DFT results

crystal, case, method, remark, result
iPrOH adsorbed on bare Al(111), "coverage 0.91 per nm², intact", vdW-DF2, the same calculation in r2SCAN+rVV10 missed its lab check, ΔE_ads (negative means binding) -0.47 eV
atomic iodine adsorbed on the Si-terminated (110) surface of Mo3Si with 7.4 preadsorbed bromine atoms per nm², supercell area of 1.35 nm², optB88-vdW//rev-vdW-DF2, "the same calculation in rev-vdW-DF2 missed its lab check on clean surfaces; the layer rearranges into a higher form than its reference, and a lower one may exist", binding energy to the surface (negative if bound) -1.37 eV; shift in adsorption energy vs. the clean surface (positive if weaker) 1.17 eV
"EtSH adsorbed on GaN(0001), with three F for every four top Ga atoms", "coverage 0.95 per nm², intact", HSE06-D3//r²SCAN+rVV10, not checked against measurements; the slab has an unscreened polarization field; a bond of the surface opens, ΔE_ads (negative means binding) -2.01 eV
"CO adsorbed on AlN(10-10), with one OH on each top Al and one H on each top N", "coverage 1.08 per nm², intact", ωB97M-V//r²SCAN+rVV10, "not checked against measurements; the surface is metastable, as it has a lower form", ΔE_ads (negative means binding) -0.20 eV
"SF6 on the hydroxylated (111) surface of cubic bixbyite In2O3, 3.4 bridging OH nm⁻²", 0.56 intact molecules per nm², RPBE-D3//r²SCAN+rVV10, not checked against measurements, ΔE_ads (negative means binding) -0.25 eV
"HfCp(NMe2)3 adsorbed on Si(111), with one Cl on each top Si atom", 0.87 intact molecules per nm², rev-vdW-DF2//r²SCAN+rVV10, "not checked against measurements; the gap nearly closes, so it's sensitive to the cell and method", ΔE_ads (negative means binding) -0.55 eV
N2H4/Ru(10-15) with 1.8 preadsorbed C6H5C2H5 per nm², "1.69 nm² cell, PhEt: ethylbenzene", RPBE//rev-vdW-DF2, the same calculation in rev-vdW-DF2 missed its lab check on clean surfaces, binding energy to the surface (negative if bound) -0.70 eV
Ir(acac)3 adsorbed on Ir(111) precovered with 3.7 CO per nm², "1.61 nm² cell, acac: acetylacetonate", RPBE//rev-vdW-DF2, the same calculation in rev-vdW-DF2 missed its lab check on clean surfaces, binding energy to the surface (negative if bound) 2.87 eV; shift in adsorption energy vs. the clean surface (positive if weaker) 1.34 eV
CH3 on Al-terminated Al3Ti(110) with 5.7 preadsorbed Al(CH3) per nm², supercell area of 1.4 nm², optB88-vdW//rev-vdW-DF2, the same calculation in rev-vdW-DF2 missed its lab check on clean surfaces; the layer rearranges into a lower form than its reference; the search may have missed a lower arrangement of the layer, binding energy to the surface (negative if bound) -2.09 eV; shift in adsorption energy vs. the clean surface (positive if weaker) -0.14 eV
Ni(Me-amd)2 adsorbed on Ni/Si-terminated NiSi(010) (axes b < a < c), "Me-amd: N,N'-dimethylacetamidinate", r²SCAN+rVV10//rev-vdW-DF2, "the same calculation in rev-vdW-DF2 missed its lab check; the surface itself rearranges; some starts fell apart, so it may be short-lived", "binding energy to the surface (negative if bound) -5.52 eV; formation energy relative to Ni(s), CH4(g), NH3(g) and H2(g) 6.18 eV"
SiBr3CH3 adsorbed on Si-terminated Mo5Si3(110), -, r²SCAN+rVV10//rev-vdW-DF2, "the same calculation in rev-vdW-DF2 missed its lab check; an adsorbed state has a lower form, perhaps behind a barrier", "binding energy to the surface (negative if bound) -0.52 eV; formation energy relative to CH4(g), SiH4(g), HBr(g) and H2(g) -2.87 eV"
RuO4 on clean monoclinic HfO2(001), 0.95 intact molecules per nm², RPA@PBEsol//r²SCAN+rVV10, "not checked against measurements; the surface is metastable, as it has a lower form; a bond of the surface opens", ΔE_ads (negative means binding) -2.94 eV